Al2NP [Pmn21], at a pressure of 12 GPa by PET-MAD-S 1.6 (machine-learned potential) => atomic volume 13.4 Å3/atom
Y2TiAlC [P4/mmm] by rSCAN => N(E) within ~0.4 eV of EF 0.714 states/eV per atom
Ba2CdH6 [Fm-3m] by PET-OMAD-S+D3(BJ) (machine-learned potential) => isotropic aggregate VP 3.763 km/s, transverse elastic wave velocity in the polycrystal 2.205 km/s, θD from elastic constants 304.4 K
Nb2Ni [I4/mcm] by LDA (remark: doubtful: it includes the strain energy of another functional's geometry) => ΔHf -0.16 eV atom⁻¹
Pt5Pd [Cmmm], [001]–[100] shear strain: +4.5% by PBEsol (remark: without LO-TO splitting) => highest phonon wavenumber at q = 0 (without LO–TO splitting) 214 cm-1
Mn2Co3Tl [Cmmm] by PBEsol (remark: without LO-TO splitting) => highest phonon wavenumber at q = 0 (without LO–TO splitting) 299 cm-1
GeBiSe3 [R-3] by r2SCAN+D3(BJ) => lowest ω_opt(Γ) (< 0 if imaginary) 31.14 cm-1
Y2C electride [R-3m], +1.6% biaxial strain in the (0001) plane, other dimensions held by PET-OMAD-S (machine-learned potential) => strain energy per atom 5.738 meV per atom, half-trace of the in-plane stress tensor (compression negative) 2.516 GPa